First-principles data

With r2SCAN+D3(BJ)-ATM, we obtain for CaAl2S4 [Cccm] a CBM effective mass of 0.77 mₑ. Calculations on Cu$_{2}$SiS$_{3}$ [Cmc2$_{1}$, orthorhombic] (uniaxial strain ε = +1% along [100]) with SG4 yield an elastic strain energy of 0.481 meV/atom and an applied uniaxial stress (σ > 0 for tension) of 1.016 GPa. With DFT (LDA), we obtain for the lithium copper aluminum sulfide LiCuAl$_{2}$S$_{4}$ [I-4, tetragonal] an average volume per atom of 18.1 Å³ per atom. Calculations on intermetallic LiZrPdAl [F-43m, cubic] with PET-MAD-S 1.6+D3(BJ) (machine-learned potential) yield a formation energy of -0.64 eV atom⁻¹. Calculations on cubic CaSiF₆ [Fm-3m] with r2SCAN+D4 (remark: doubtful) yield a reciprocal of the direction-averaged inverse hole effective mass of 4.775 mₑ. Calculations on intermetallic NbRh$_{2}$Pd [P4/mmm, tetragonal] with DFT-HSE06 yield a B$_{0}$ of 264 GPa. Calculations on intermetallic SrCaPt$_{3}$Zn [R3m, rhombohedral] (at a pressure of 5 GPa) with DFT-PBEsol yield an average volume per atom of 18.0 Å³ per atom. With DFT-r2SCAN, we obtain for VTe2 [R3m] (on the lattice of TaTe2) a density of states N(E) averaged over approximately E$_{F}$ ± 0.2 eV of 0.268 states/eV per atom, a Fermi-surface average of v$_{F}$ of 2.085 10⁵ m/s, a near-E$_{F}$ spin polarization of 76.02 % and a largest local spin magnetic moment μ$_{spin}$ of 1.358 Bohr magnetons. With DFT-HSE06, we obtain for GeSi$_{3}$ [P2/m, monoclinic] (-1.5% biaxial strain parallel to (010)) a calculated minimum direct energy gap of 0.597 eV, an elastic strain energy of 6.411 meV/atom and a ⟨σ$_{∥}$⟩ (tension positive) of -3.356 GPa. Calculations on VAl [Cmmm] with DFT-HSE06 (remark: doubtful: it includes the strain energy of another functional's geometry) yield a formation energy of -0.34 eV atom⁻¹. Calculations on zinc hexafluorostannate (ZnSnF$_{6}$) [R-3, rhombohedral] with DFT-HSE06 yield a calculated minimum direct energy gap of 6.361 eV. Calculations on intermetallic RhAl$_{3}$ [C2/c, monoclinic] with HISS yield an average volume per atom of 14.4 Å³ per atom. Calculations on CoPtCu [Imm2] with PET-OMat-S (machine-learned potential) yield a formation energy of -0.04 eV atom⁻¹. With MS2, we obtain for intermetallic CuCo$_{2}$Al$_{3}$ [P4/mmm, tetragonal] (constrained to the AgCo$_{2}$Al$_{3}$ lattice) a density of states N(E) averaged over approximately E$_{F}$ ± 0.2 eV of 0.387 states/eV per atom. Calculations on In$_{4}$GaN$_{4}$Sb [R3m, rhombohedral] with DFT-HSE06 (remark: doubtful) yield a density of states N(E) averaged over approximately E$_{F}$ ± 0.2 eV of 0.089 states/eV per atom. Calculations on the rubidium magnesium thallium fluoride RbMgTlF$_{4}$ [I4mm, tetragonal] (+2.4% biaxial strain parallel to (001)) with DFT-r2SCAN (remark: without LO-TO splitting) yield a highest phonon wavenumber at q = 0 (without LO–TO splitting) of 472 cm-1.